Calculated properties

When the neutral Zn vacancy (VZn) (next to 4 Au, 4 Ca and 3 Zn) in Au4Ca3Zn7 (P-1) (28-atom supercell, elemental reference states) is calculated with BEEF-vdW (remark: doubtful: it includes the strain energy of another functional's geometry), the E_f is 0.4 eV.
When the neutral Au vacancy (VAu) (site 2 of 4) in Au6TiY (Pmm2) (32-atom supercell, elemental reference states) is calculated with r2SCAN meta-GGA, the E_f is 1.2 eV.
When the neutral Bi vacancy (VBi) in Ba4BiSe2 (I4_1/amd) (28-atom supercell, elemental reference states) is calculated with BEEF-vdW (remark: doubtful: it includes the strain energy of another functional's geometry), the E_f is 3.3 eV.
We ran r2SCAN meta-GGA on the neutral B interstitial (B_i) in AgCu6Ni (Pm) (32-atom supercell, elemental reference states) and found that its E_f is 0.8 eV.